When gaseous Mn(OH)(Me-amd) (name: (N,N'-dimethylacetamidinato)(hydroxo)manganese) is calculated with ωB97X-D3(BJ), the zero-point energy is 3.922 eV.

We ran ωB97X-D3(BJ) on gaseous NbCl5(thf)⁺ (doublet, cation of: pentachloro(tetrahydrofuran)niobium) and found that its zero-point energy is 3.473 eV.

We ran ωB97X-D3(BJ) on gaseous MgCp(vinyl)⁻ (doublet, anion of: (cyclopentadienyl)(vinyl)magnesium) (remark: the ion is at best metastable) and found that its zero-point energy is 3.368 eV.

We ran ωB97X-D3(BJ) on gaseous Co(SiH3)(CO)3⁻ (doublet, rearranged, anion of: tricarbonyl(silyl)cobalt) and found that its zero-point energy is 1.336 eV.